{"compound": "orthorhombic Cd3ZnO4", "space_group": "Pmn21, #31", "method": "r2SCAN", "mass per unit volume [g/cm^3]": 6.45, "energy above the convex hull of competing phases [meV/atom]": 62, "cohesive energy per atom [eV per atom]": 3.30}
{"compound": "rhombohedral NaSc6SiBr12", "space_group": "R-3, #148", "method": "r2SCAN", "mass per unit volume [g/cm^3]": 3.83, "energy above the convex hull of competing phases [meV/atom]": 6, "cohesive energy per atom [eV per atom]": 4.06}
{"compound": "monoclinic Bi4Fe8O19", "space_group": "P2/m, #10", "method": "r²SCAN+U", "mass per unit volume [g/cm^3]": 6.63, "energy above the convex hull of competing phases [meV/atom]": 35}
{"compound": "orthorhombic BeZnSi2As4", "space_group": "P2221, #17", "method": "r2SCAN", "mass per unit volume [g/cm^3]": 4.42, "energy above the convex hull of competing phases [meV/atom]": 15, "cohesive energy per atom [eV per atom]": 3.53}
{"compound": "rhombohedral Li2GeI4", "space_group": "R-3m, #166", "method": "r²SCAN+rVV10", "mass per unit volume [g/cm^3]": 4.22, "energy above the convex hull of competing phases [meV/atom]": 32, "cohesive energy per atom [eV per atom]": 2.75}
{"compound": "PtSnS4", "space_group": "P-3m1", "method": "r²SCAN+rVV10", "mass per unit volume [g/cm^3]": 5.84, "energy above the convex hull of competing phases [meV/atom]": 33, "cohesive energy per atom [eV per atom]": 4.09}
{"compound": "cubic TaRuBe2", "space_group": "Fm-3m, #225", "method": "r2SCAN", "mass per unit volume [g/cm^3]": 10.60, "energy above the convex hull of competing phases [meV/atom]": 348, "cohesive energy per atom [eV per atom]": 5.61, "N(EF) [per eV per atom]": 0.32}
{"compound": "tetragonal Sc2AsS", "space_group": "I41/amd, #141", "method": "r2SCAN", "mass per unit volume [g/cm^3]": 4.27, "energy above the convex hull of competing phases [meV/atom]": 0, "cohesive energy per atom [eV per atom]": 5.35, "N(EF) [per eV per atom]": 0.38}
{"compound": "tetragonal Y2Si3O3N4", "space_group": "P-421m, #113", "method": "PBEsol", "mass per unit volume [g/cm^3]": 4.34, "energy above the convex hull of competing phases [meV/atom]": 42}
{"compound": "rhombohedral AlSi3AsSe6", "space_group": "R3m, #160", "method": "r²SCAN+rVV10", "mass per unit volume [g/cm^3]": 3.67, "energy above the convex hull of competing phases [meV/atom]": 84, "cohesive energy per atom [eV per atom]": 3.88}
{"compound": "Rb2Cu5Te5", "space_group": "Cmcm", "method": "r2SCAN", "mass per unit volume [g/cm^3]": 5.71, "energy above the convex hull of competing phases [meV/atom]": -6, "N(EF) [per eV per atom]": 0.20}
{"compound": "rhombohedral Tb2ScNi2", "space_group": "R-3, #148", "method": "r2SCAN", "mass per unit volume [g/cm^3]": 7.65, "energy above the convex hull of competing phases [meV/atom]": 20, "N(EF) [per eV per atom]": 0.87}
{"compound": "Tb4TaAl12", "space_group": "Im-3m", "method": "r2SCAN", "mass per unit volume [g/cm^3]": 5.68, "energy above the convex hull of competing phases [meV/atom]": 119, "N(EF) [per eV per atom]": 0.28}
{"compound": "orthorhombic MgTa2O6", "space_group": "Pbcn, #60", "method": "r2SCAN", "mass per unit volume [g/cm^3]": 7.72, "energy above the convex hull of competing phases [meV/atom]": 48, "cohesive energy per atom [eV per atom]": 6.92}
{"compound": "triclinic PbHf7O16", "space_group": "P1, #1", "method": "r2SCAN", "mass per unit volume [g/cm^3]": 10.46, "energy above the convex hull of competing phases [meV/atom]": 33, "cohesive energy per atom [eV per atom]": 7.28}
{"compound": "tetragonal AgGaO2", "space_group": "P-4m2, #115", "method": "r2SCAN", "mass per unit volume [g/cm^3]": 6.50, "energy above the convex hull of competing phases [meV/atom]": 115, "cohesive energy per atom [eV per atom]": 4.16}
{"compound": "tetragonal ThPa3C4", "space_group": "P4/mmm, #123", "method": "r²SCAN+rVV10", "mass per unit volume [g/cm^3]": 11.89, "cohesive energy per atom [eV per atom]": 7.73, "N(EF) [per eV per atom]": 0.887}
{"compound": "CrVO4-type TiSiO4", "method": "r2SCAN", "mass per unit volume [g/cm^3]": 3.55, "energy above the convex hull of competing phases [meV/atom]": 139, "cohesive energy per atom [eV per atom]": 6.47}
{"compound": "BaTeO4", "space_group": "Pbcn", "method": "r2SCAN", "mass per unit volume [g/cm^3]": 5.29, "energy above the convex hull of competing phases [meV/atom]": -44, "cohesive energy per atom [eV per atom]": 4.56}
{"compound": "hexagonal Y2CoP", "space_group": "P63/mmc, #194", "method": "r2SCAN", "mass per unit volume [g/cm^3]": 4.95, "cohesive energy per atom [eV per atom]": 4.92, "N(EF) [per eV per atom]": 0.619}
{"compound": "orthorhombic Al4SiC4", "space_group": "Pmmn, #59", "method": "r2SCAN", "mass per unit volume [g/cm^3]": 3.05, "energy above the convex hull of competing phases [meV/atom]": 49, "cohesive energy per atom [eV per atom]": 5.69, "lab value": "Al4SiC4 (hexagonal, P63mc): density 3.03 g/cm³"}
{"compound": "triclinic Zr5Ge4", "space_group": "P1, #1", "method": "r2SCAN", "mass per unit volume [g/cm^3]": 6.92, "energy above the convex hull of competing phases [meV/atom]": 86, "cohesive energy per atom [eV per atom]": 5.72, "N(EF) [per eV per atom]": 0.50}
{"compound": "hexagonal YScGe3", "space_group": "P63/mmc, #194", "method": "r2SCAN", "mass per unit volume [g/cm^3]": 5.55, "energy above the convex hull of competing phases [meV/atom]": 156, "cohesive energy per atom [eV per atom]": 4.57, "N(EF) [per eV per atom]": 0.39}
{"compound": "trigonal Sc2Al2Si11C11O6", "space_group": "P3m1, #156", "method": "r²SCAN+rVV10", "mass per unit volume [g/cm^3]": 3.36, "energy above the convex hull of competing phases [meV/atom]": 86, "cohesive energy per atom [eV per atom]": 6.61}